* monoclinic NaCuMnSe₂ (Cm, No. 8), -1.6% biaxial strain in the (001) plane: PBEsol+DMFT largest lasting magnetic moment of any d shell in the paramagnetic regime 4.734 μB, largest instantaneous d-shell moment m_inst 4.762 μB
* MoNbS4 (P-6m2): PBEsol+DMFT largest lasting magnetic moment of any d shell in the paramagnetic regime 0.209 μB, largest instantaneous d-shell moment m_inst 1.689 μB, ratio of the quasiparticle effective mass to the band mass 1.130
* cubic PbVO3 (Pm-3m): PBEsol+DMFT largest lasting magnetic moment of any d shell in the paramagnetic regime 0.425 μB, largest instantaneous d-shell moment m_inst 1.587 μB, ratio of the quasiparticle effective mass to the band mass 1.654
* tetragonal SrCo₄P₃ (P4/mmm, No. 123), on the lattice of SrRh4P3: PBEsol+DMFT largest lasting magnetic moment of any d shell in the paramagnetic regime 0.257 μB, largest instantaneous d-shell moment m_inst 1.453 μB, ratio of the quasiparticle effective mass to the band mass 1.452
* trigonal SrCuTeO₆ (P3̄1c, No. 163), +2.4% biaxial strain in the (0001) plane: PBEsol+DMFT largest lasting magnetic moment of any d shell in the paramagnetic regime 0.250 μB, largest instantaneous d-shell moment m_inst 0.973 μB, ratio of the quasiparticle effective mass to the band mass 1.258
* AlB2-type manganese diboride (P6/mmm, No. 191), +3.38% shear strain between [1-100] and [0001]: PBEsol+DMFT largest lasting magnetic moment of any d shell in the paramagnetic regime 1.812 μB, largest instantaneous d-shell moment m_inst 2.495 μB
* PtPd2Ge4 (R-3m): PBEsol+DMFT largest lasting magnetic moment of any d shell in the paramagnetic regime 0.018 μB, largest instantaneous d-shell moment m_inst 0.785 μB, ratio of the quasiparticle effective mass to the band mass 1.009
* rhombohedral Zr₄CrN₅ (R3̄m, No. 166): PBEsol+DMFT largest lasting magnetic moment of any d shell in the paramagnetic regime 2.405 μB, largest instantaneous d-shell moment m_inst 2.749 μB
* monoclinic Ni₂CuSe₆ (C2/m, No. 12), +1% uniaxial strain along [010]: PBEsol+DMFT largest lasting magnetic moment of any d shell in the paramagnetic regime 0.053 μB, largest instantaneous d-shell moment m_inst 1.076 μB, ratio of the quasiparticle effective mass to the band mass 1.077
* orthorhombic Co₇Fe (Imm2, No. 44): PBEsol+DMFT largest lasting magnetic moment of any d shell in the paramagnetic regime 1.440 μB, largest instantaneous d-shell moment m_inst 2.240 μB, ratio of the quasiparticle effective mass to the band mass 2.078
* cubic CrAu₃ (Pm3̄m, No. 221), -1% biaxial strain in the (001) plane: PBEsol+DMFT largest lasting magnetic moment of any d shell in the paramagnetic regime 4.479 μB, largest instantaneous d-shell moment m_inst 4.540 μB
* monoclinic InCoGaF₆ (C2, No. 5): PBEsol+DMFT largest lasting magnetic moment of any d shell in the paramagnetic regime 2.946 μB, largest instantaneous d-shell moment m_inst 2.955 μB
* tetragonal CaPd₂Sn₂ (I4/mmm, No. 139): PBEsol+DMFT largest lasting magnetic moment of any d shell in the paramagnetic regime 0.012 μB, largest instantaneous d-shell moment m_inst 0.649 μB, ratio of the quasiparticle effective mass to the band mass 1.007
* monoclinic Ni₃Pb₄ (C2/m, No. 12): PBEsol+DMFT largest lasting magnetic moment of any d shell in the paramagnetic regime 0.074 μB, largest instantaneous d-shell moment m_inst 0.969 μB, ratio of the quasiparticle effective mass to the band mass 1.284
* VPSe (Immm), +2.25% biaxial strain in the (001) plane, other dimensions held: PBEsol+DMFT largest lasting magnetic moment of any d shell in the paramagnetic regime 0.510 μB, largest instantaneous d-shell moment m_inst 1.890 μB, ratio of the quasiparticle effective mass to the band mass 1.457
* cubic MnCo₂Pb (Fm3̄m, No. 225), +0.75% uniaxial strain along [001]: PBEsol+DMFT largest lasting magnetic moment of any d shell in the paramagnetic regime 3.590 μB, largest instantaneous d-shell moment m_inst 3.731 μB
* Y2FeAu (P4/mmm), -1.5% biaxial strain in the (001) plane: PBEsol+DMFT largest lasting magnetic moment of any d shell in the paramagnetic regime 0.676 μB, largest instantaneous d-shell moment m_inst 1.846 μB, ratio of the quasiparticle effective mass to the band mass 1.559
* rhombohedral Mn₂CuC (R3̄m, No. 166): PBEsol+DMFT largest lasting magnetic moment of any d shell in the paramagnetic regime 2.228 μB, largest instantaneous d-shell moment m_inst 2.771 μB
* monoclinic LaLuCu₂O₅ (Cm, No. 8): PBEsol+DMFT largest lasting magnetic moment of any d shell in the paramagnetic regime 0.390 μB, largest instantaneous d-shell moment m_inst 0.908 μB, ratio of the quasiparticle effective mass to the band mass 1.861
* Ni8CuRhAl10 (I4/mmm), +1.5% biaxial strain in the (001) plane: PBEsol+DMFT largest lasting magnetic moment of any d shell in the paramagnetic regime 0.057 μB, largest instantaneous d-shell moment m_inst 1.073 μB, ratio of the quasiparticle effective mass to the band mass 1.143
* Zr2TaNbGe2 (Immm): PBEsol+DMFT largest lasting magnetic moment of any d shell in the paramagnetic regime 0.054 μB, largest instantaneous d-shell moment m_inst 1.692 μB, ratio of the quasiparticle effective mass to the band mass 1.024
* tetragonal TaNbWMo (P4/nmm, No. 129): PBEsol+DMFT largest lasting magnetic moment of any d shell in the paramagnetic regime 0.079 μB, largest instantaneous d-shell moment m_inst 1.737 μB, ratio of the quasiparticle effective mass to the band mass 1.045
* trigonal WCrSi₃C₅ (P3m1, No. 156), on the lattice of WTiSi3C5: PBEsol+DMFT largest lasting magnetic moment of any d shell in the paramagnetic regime 1.479 μB, largest instantaneous d-shell moment m_inst 2.324 μB
* monoclinic FeCo₃Au₃ (Cm, No. 8), -1.5% uniaxial strain along [100]: PBEsol+DMFT largest lasting magnetic moment of any d shell in the paramagnetic regime 2.478 μB, largest instantaneous d-shell moment m_inst 2.725 μB